- bare Cu(111), ordered monolayer of the thiol C11H24S (R-SH → RS* + ½ H2, R = undecyl), 3.64 molecules per nm², 1 per cell: BEEF-vdW on rev-vdW-DF2 geometries (remark: this kind of calculation missed its lab check; without the metal adatoms that real thiolates bind; such changes were mostly too negative) work-function modification Δϕ due to the coating -0.88 eV